First-principles data

## wurtzite aluminum nitride [No. 186], oxygen dopant on a nitrogen site next to an oxygen dopant on a nitrogen site, charge -1, spin 1/2, about C1 symmetry, nucleus: Al with 1 O at 1.80 Å, 2 N at 1.90 to 1.91 Å and 1 Al at 2.54 Å, 2.9 Å from the atom with the most spin
DFT-HSE06 results
remark: this charge is never the stable one
quadrupole coupling eQVzz/h of ²⁷Al: -3.46 MHz
field-gradient asymmetry η: 0.34
net spin on the atom (in its Voronoi cell): 0.162 electrons
net s spin on the atom (in its PAW sphere): 0.021 electrons
net p spin on the atom (in its PAW sphere): 0.045 electrons
net d spin on the atom (in its PAW sphere): 0.008 electrons

## corundum (alumina), nitrogen dopant on an oxygen site next to a fluorine dopant on an oxygen site, charge +1, spin 1/2, about C1 symmetry, nucleus: Al with 5 O at 1.82 to 2.03 Å and 1 N at 2.10 Å, 2.1 Å from the atom with the most spin
r2SCAN on HSE06 geometries results
quadrupole coupling eQVzz/h of ²⁷Al: 3.36 MHz
net spin on the atom (in its Voronoi cell): 0.017 electrons